DFT results

With r²SCAN + SOC, we obtain for holes in inverse spinel Mg2SnO4 [Imma] a Seebeck coefficient α for a doping density of 1e+18/cm³ at 600 K of 850 uV/K, a Seebeck coefficient α for a doping density of 1e+19/cm³ at 600 K of 651 uV/K, a Seebeck coefficient α for a doping density of 1e+20/cm³ at 600 K of 453 uV/K and a Seebeck coefficient α for a doping density of 1e+21/cm³ at 600 K of 253 uV/K.
Calculations on holes in MoTe4Br [P-1] with r²SCAN + SOC (remark: The undoped crystal's own electrons and holes change the coefficient by 10 μV/K or more up to 10¹⁹ per cm³ at 900 K, and the second set's often at heavier doping and lower temperature too. Those values, of which some even have their sign reversed, hang on the gap, and on giving electrons and holes the same relaxation time. r2SCAN usually makes a gap too narrow. HSE06 gives these bands a gap of 1.29 eV) yield a maximum PF/τ at 300 K of 11 ×10¹⁰ W/(m K² s), a maximum PF/τ at 600 K of 17 ×10¹⁰ W/(m K² s) and a maximum PF/τ at 900 K of 21 ×10¹⁰ W/(m K² s).
Calculations on holes in Bi3SeS3 [P2_1/m] with r²SCAN + SOC (remark: The undoped crystal's own electrons and holes change the coefficient by 10 μV/K or more up to 10²¹ per cm³ at 300 K, up to 10²¹ at 600 K and up to 10²¹ at 900 K, and the second set's often at heavier doping and lower temperature too. Those values, of which some even have their sign reversed, hang on the overlap, and on giving electrons and holes the same relaxation time. r2SCAN can close a real gap. HSE06 gives these bands no gap) yield a Seebeck coefficient α for a doping density of 1e+18/cm³ at 600 K of -7 uV/K, a Seebeck coefficient α for a doping density of 1e+19/cm³ at 600 K of -7 uV/K, a Seebeck coefficient α for a doping density of 1e+20/cm³ at 600 K of -7 uV/K and a Seebeck coefficient α for a doping density of 1e+21/cm³ at 600 K of -16 uV/K.
Calculations on CoVO4 [C2/m] (at 600 K) with r²SCAN+U yield a median phonon mean free path for heat conduction of 26 nm, a median speed of heat-carrying phonons of 4.0 km s⁻¹ and a τ_median of heat-conducting phonons of 5.3 ps.
With r2SCAN meta-GGA, we obtain for Ge3Si [P-4m2] (at 300 K) a median phonon mean free path for heat conduction of 440 nm, a median speed of heat-carrying phonons of 2.9 km s⁻¹ and a τ_median of heat-conducting phonons of 130 ps.
With r2SCAN meta-GGA, we obtain for ordered In0.5Al0.5BO3 [R-3] a maximum polar-mode LO frequency ωLO of 1421 1/cm.
With HSE06 + SOC, we obtain for Hf2ZrPt4Sb4 [I-42m] a ratio of a-axis electrical conductivity to relaxation time at 900 K without doping of 0.0021 ×10¹⁸ per Ω m s and an intrinsic c-axis conductivity normalised by the relaxation time τ at 900 K of 0.0020 ×10¹⁸ per Ω m s.
With r2SCAN meta-GGA, we obtain for YCuS2 [P3m1] (at a temperature of 300 K) a κL,a of 3.4 W/(m K), a lattice thermal conductivity along the b axis of 3.4 W/(m K) and a lattice thermal conductivity along the c axis of 2.7 W/(m K).